Computed values

We ran r2SCAN+rVV10 on (cyclopentadienyl)tris(dimethylamido)hafnium adsorbed on a full inhibitor layer of CF3COOH (bound by CF3COOH → C2O2F3* + ½ H2; 6.1 per nm²) on bare (111) face of copper (1.48 nm² supercell) (remark: the adsorbed precursor is ionized, so this holds only at about one per cell) and found that its shortest distance from the molecule's H to an inhibitor's F is 2.41 Å, its height of the precursor's Hf above the undisturbed layer's top heavy atom is 3.8 Å and its net Bader charge of the adsorbed molecule is 0.49 e.